DFT results

Formula & Symmetry & System & Method & Remark & Result \\
\hline
GaZn3Ni3 & R-3m & - & r2SCAN meta-GGA & doubtful & near-Fermi-level density of states (DOS, window half-width ≈ 0.2 eV) 0.330 states/eV per atom \\
zinc-blende ZnS & - & under biaxial strain of -2% in the (110) plane & Stillinger-Weber (force field) & - & strain energy Es 5.625 meV/atom; mean in-plane stress σ∥ (positive = tensile) -2.536 GPa \\
Y4MgSe7 & Cm & - & r2SCAN meta-GGA & - & θD^el 280.0 K \\
NiV & P4/mmm & - & r2SCAN meta-GGA & without LO-TO splitting & highest optical phonon frequency at Γ 287 cm⁻¹ \\
NaLiO & Cmmm & - & MACE-MPA-0+D3(BJ) (machine-learned potential) & - & cell volume per atom 12.4 Å³/atom \\
CrYF6 & R-3 & - & r2SCAN meta-GGA & doubtful & electron effective mass m* 1.53 m₀ \\
Sr2CuInO3S & P4/nmm & +1.6% biaxial strain in the (001) plane, other dimensions held & DFT (PBEsol) & without LO-TO splitting & highest optical phonon frequency at Γ 600 cm⁻¹ \\
ordered W0.5Mo2.5Nb & I4/mmm & - & HSE06 hybrid DFT & - & calculated Eg 0.00 eV \\
RuY & Pm-3m & - & DFT (PBEsol) & - & electron-phonon coupling constant λ 0.278; electron MFP at 300 K 13.02 nm \\
WTa3Ti2C3 & P3m1 & - & DFT (PBEsol) & without LO-TO splitting & highest optical phonon frequency at Γ 671 cm⁻¹ \\
AlTaZrC & Cm & - & r2SCAN+SOC & - & cell volume per atom 15.6 Å³/atom \\
AuScGe & F-43m & +1.6% uniaxial strain parallel to [111] & r2SCAN meta-GGA & - & strain energy Es 2.338 meV/atom; tension-positive uniaxial stress 2.413 GPa \\
GaPdAg & P-6m2 & lattice fixed to that of MgPdGa & DFT (PBEsol) & - & near-Fermi-level density of states (DOS, window half-width ≈ 0.2 eV) 0.351 states/eV per atom; mean Fermi speed 8.844 10⁵ m/s; ħω_p (directional average) 7.331 eV; Drude plasma frequency for light polarized in the basal plane 7.976 eV; c-axis unscreened plasma energy 5.829 eV; direction-averaged ρλ 9.421 10⁻¹⁶ Ω m² \\
ScAgS2 & P3m1 & - & DFT-LDA & - & cell volume per atom 19.4 Å³/atom \\
Al3PdSr & I4mm & - & AM05 & - & cell volume per atom 20.5 Å³/atom \\
In3RhPd2 & P-3m1 & - & HSE06 hybrid DFT & - & lowest ω_opt(Γ) (< 0 if imaginary) 70.57 cm⁻¹ \\
Sc2CCl2 & R-3m & - & rVV10 & doubtful: it relaxed to a cell whose proportions differ from the given one's by over 8% & cell volume per atom 18.2 Å³/atom \\
InAu & P63/mmc & - & DFT (PBEsol) & - & lowest ω_opt(Γ) (< 0 if imaginary) 61.26 cm⁻¹ \\
HfNi2Si2 & I4/mmm & - & HSE12s & - & cell volume per atom 13.3 Å³/atom \\
TaAlO4 & I41/a & - & r2SCAN meta-GGA & - & calculated Eg 4.13 eV \\
BiLaCa2O6 & C2/m & - & DFT (PBEsol) & - & lowest ω_opt(Γ) (< 0 if imaginary) -32.50 cm⁻¹; ε∞ (isotropic average) 4.658; isotropically averaged refractive index n(λ → ∞) 2.158 \\
PdGeF6 & R-3m & - & DFT (PBEsol) & - & mean NN distance 1.967 Å \\
Cd2PbTe3 & Pmn21 & - & HSE06 hybrid DFT & - & calculated Eg 1.83 eV \\
ordered Hf0.5Zr0.5TaSi & I4mm & - & DFT (PBEsol) & - & second-order elastic constant C33 350.9 GPa; second-order elastic constant C44 88.88 GPa; Poisson's ratio from the Hill-averaged bulk and shear moduli 0.324 \\